Computed values

Ag on the Ti site (Ag<sub>Ti</sub>) in rhombohedral BaTiO<sub>3</sub> (R3m) was studied in DD-RSH-CAM, where its zero-phonon line (ZPL) for electron capture at q = -2 equals 2.90 eV, its E<sub>rel</sub> (e⁻ capture at q = -2) equals 1.14 eV, its mean energy of the phonons coupled to electron capture by a center of charge -2 equals 80 meV, its lower bound on the electron–phonon coupling strength (Huang–Rhys S) for electron capture at defect charge -2 equals 14.2, its classical barrier for nonradiative electron capture in the -2 charge state equals 0.68 eV and its vertical emission energy for radiative electron capture by the -2 state equals 1.76 eV.
Within DD-RSH-CAM, Ag on the In site (Ag<sub>In</sub>) in ordered In<sub>0.5</sub>Al<sub>0.5</sub>P (P-4m2) is found to have a zero-phonon line (ZPL) for electron capture at q = -1 of 1.29 eV, an E<sub>rel</sub> (e⁻ capture at q = -1) of 0.17 eV, a mean energy of the phonons coupled to electron capture by a center of charge -1 of 37 meV, a lower bound on the electron–phonon coupling strength (Huang–Rhys S) for electron capture at defect charge -1 of 4.7, a classical barrier for nonradiative electron capture in the -1 charge state of 1.82 eV and a vertical emission energy for radiative electron capture by the -1 state of 1.12 eV.
B on the Ga site (B<sub>Ga</sub>) in ordered Ga<sub>0.125</sub>Al<sub>0.875</sub>N (Cm) (an ordered alloy) was studied in DD-RSH-CAM, where its zero-phonon line (ZPL) for electron capture at q = +1 equals 4.71 eV, its E<sub>rel</sub> (e⁻ capture at q = +1) equals 1.33 eV, its mean energy of the phonons coupled to electron capture by a center of charge +1 equals 62 meV, its lower bound on the electron–phonon coupling strength (Huang–Rhys S) for electron capture at defect charge +1 equals 21.4, its classical barrier for nonradiative electron capture in the +1 charge state equals 2.14 eV and its vertical emission energy for radiative electron capture by the +1 state equals 3.38 eV.
Er on the Y site (Er<sub>Y</sub>) in YAl<sub>3</sub>N<sub>4</sub> (yttrium aluminum nitride) (Cm) (an ordered alloy) was studied in r²SCAN with HSE06 band edges + a polaron self-interaction correction, where its zero-phonon line (ZPL) for electron capture at q = +1 equals 3.22 eV, its E<sub>rel</sub> (e⁻ capture at q = +1) equals 0.96 eV, its mean energy of the phonons coupled to electron capture by a center of charge +1 equals 53 meV, its classical barrier for nonradiative electron capture in the +1 charge state equals 1.34 eV and its PL FWHM (300 K, electron capture, initial charge +1) equals 0.60 eV.
Interstitial P in alpha-quartz SiO2 (P3221) was studied in HSE06 (remark: a lower state may be missing; this method missed its lab check on levels), where its zero-phonon line (ZPL) for electron capture at q = +1 equals 4.45 eV, its E<sub>rel</sub> (e⁻ capture at q = +1) equals 3.15 eV, its mean energy of the phonons coupled to electron capture by a center of charge +1 equals 59 meV, its classical barrier for nonradiative electron capture in the +1 charge state equals 0.13 eV, its vertical emission energy for radiative electron capture by the +1 state equals 1.30 eV and its PL FWHM (300 K, electron capture, initial charge +1) equals 1.12 eV.
Substitutional Bi on the Al site in ordered Ga0.875Al0.125As (F-43m) (atomically ordered alloy) was studied in r²SCAN with HSE06 band edges, where its zero-phonon energy for hole capture at a centre of charge 0 equals 0.87 eV, its Franck–Condon relaxation energy on hole trapping by the 0 charge state equals 0.18 eV, its average phonon energy for hole capture in charge state 0 equals 21 meV, its lower limit of the Huang-Rhys parameter for hole capture at q = 0 equals 8.9, its classical hole capture barrier (q = 0) equals 0.65 eV and its photoluminescence linewidth at 300 K for recombination of a valence-band hole with the defect in charge state 0 equals 0.23 eV.
Re on the As site (Re<sub>As</sub>) in monoclinic As<sub>2</sub>Se<sub>3</sub> (P2<sub>1</sub>/c) (on the 4e site with 3 Se neighbours at a mean 2.43 Å) was studied in r²SCAN+rVV10 with HSE06 band edges (remark: a lower state may be missing), where its zero-phonon energy for hole capture at a centre of charge -1 equals 1.26 eV, its Franck–Condon relaxation energy on hole trapping by the -1 charge state equals 0.36 eV, its average phonon energy for hole capture in charge state -1 equals 18 meV, its lower limit of the Huang-Rhys parameter for hole capture at q = -1 equals 20.2, its classical hole capture barrier (q = -1) equals 0.56 eV and its photoluminescence linewidth at 300 K for recombination of a valence-band hole with the defect in charge state -1 equals 0.33 eV.
Within r²SCAN with HSE06 band edges, Cr on the B site (Cr<sub>B</sub>) in Al<sub>7</sub>BN<sub>8</sub> (Cm) (an ordered alloy) (remark: this method missed its lab check on levels) is found to have a zero-phonon line (ZPL) for electron capture at q = +1 of 2.71 eV, an E<sub>rel</sub> (e⁻ capture at q = +1) of 0.82 eV, a mean energy of the phonons coupled to electron capture by a center of charge +1 of 88 meV, a lower bound on the electron–phonon coupling strength (Huang–Rhys S) for electron capture at defect charge +1 of 9.3, a classical barrier for nonradiative electron capture in the +1 charge state of 1.09 eV and a PL FWHM (300 K, electron capture, initial charge +1) of 0.65 eV.